With rev-vdW-DF2, we obtain for Ru(tmm)(CO)3 adsorbed on Ru(0001) precovered with 1.9 tmm per nm² (1.59 nm² cell, tmm: trimethylenemethane) an adsorbate net charge from Bader charge analysis of -1.20 e, a work function shift upon adsorption of 0.13 eV and a highest-frequency harmonic mode of the adsorbate of 3110 1/cm.
Calculations on RhCl(CO) on Rh(111) with 3.0 preadsorbed Cl atoms per nm² (A = 1.01 nm²) with rev-vdW-DF2 yield an adsorbate net charge from Bader charge analysis of -0.41 e, a work function shift upon adsorption of 0.17 eV and a highest-frequency harmonic mode of the adsorbate of 1813 1/cm.
With r²SCAN+rVV10, we obtain for SiMe3(OMe) adsorbed on Si(100)-(2×1), with one H on each dimer atom (coverage 0.85 per nm², intact) a Q_Bader(adsorbate), net of -0.01 e and a vacuum level shift upon adsorption of -0.11 eV.
With r²SCAN+rVV10, we obtain for adsorbed TMA on clean molybdenum (110) (associative (non-dissociative) adsorption at 0.89 nm⁻²) (remark: at best metastable, as a reacted form is lower in r2SCAN+rVV10; some Bader basins are ill defined) a Q_Bader(adsorbate), net of -0.09 e.
Calculations on the next CN adsorbed on the (111) face of iridium with an existing adlayer of 6.8 CN/nm² (A = 1.03 nm²) with rev-vdW-DF2 (remark: the layer rearranges into a higher form than its reference, and a lower one may exist) yield an adsorbate net charge from Bader charge analysis of -0.38 e, a work function shift upon adsorption of 0.46 eV and a highest-frequency harmonic mode of the adsorbate of 1870 1/cm.
With r²SCAN+rVV10, we obtain for SiMe4 adsorbed on amorphous Al2O3 with 7.2 OH per nm² (associative (non-dissociative) adsorption at 0.90 nm⁻²) (remark: one small patch, and a learned potential made the glass; the surface is metastable, as it has a lower form) a Q_Bader(adsorbate), net of 0.02 e and a vacuum level shift upon adsorption of -0.01 eV.
Calculations on atomic F adsorbed on bare TiN(111), ending in Ti (surface coverage 1.08 /nm²) with r²SCAN+rVV10 (remark: the slab's magnetism is unchecked; the slab's magnetism is probably much exaggerated) yield a Q_Bader(adsorbate), net of -0.83 e, a Δφ upon adsorption of -0.06 eV and an adsorbate spin magnetic moment from Hirshfeld partitioning (absolute value) of 0.05 μB.
Calculations on CH₃CH₂CHC adsorbed on the W(110) surface with rev-vdW-DF2 yield an adsorbate net charge from Bader charge analysis of -1.17 e, a ΔΦ (after minus before adsorption) at one adsorbate per 1.14 nm² of -0.45 eV and a highest-frequency harmonic mode of the adsorbate of 3013 1/cm.
Calculations on EtCOOH adsorbed on amorphous SiO2 with 2.1 OSiMe3 and 2.1 OH per nm² (associative (non-dissociative) adsorption at 0.69 nm⁻²) with r²SCAN+rVV10 (remark: distant slab atoms move, so it may depend on the cell's size; one small patch, and a learned potential made the glass; the surface is metastable, as it has a lower form; at best metastable, as a reacted form is lower in r2SCAN+rVV10) yield a Q_Bader(adsorbate), net of 0.01 e and a vacuum level shift upon adsorption of -0.18 eV.
With r²SCAN+rVV10, we obtain for TiCl₄ on the bare cobalt (0001) surface (associative (non-dissociative) adsorption at 1.19 nm⁻²) a Q_Bader(adsorbate), net of -0.82 e, a Δφ upon adsorption of -0.20 eV and an adsorbate spin magnetic moment from Hirshfeld partitioning (absolute value) of 0.59 μB.
With rev-vdW-DF2, we obtain for SiCl₂OCH(CH₃)₂ adsorbed on C49 TiSi₂(021) with Si termination (a < c < b setting) an adsorbate net charge from Bader charge analysis of -0.39 e, a ΔΦ (after minus before adsorption) at one adsorbate per 1.36 nm² of -0.39 eV and a highest-frequency harmonic mode of the adsorbate of 3032 1/cm.